Calculations on cubic Zn$_{7}$In (Fm-3m) with r²SCAN yield an enthalpy of formation of 0.10 eV atom⁻¹.
Calculations on tetragonal Nb$_{2}$MoCo (P4/mmm) with r²SCAN yield an enthalpy of formation of -0.10 eV atom⁻¹.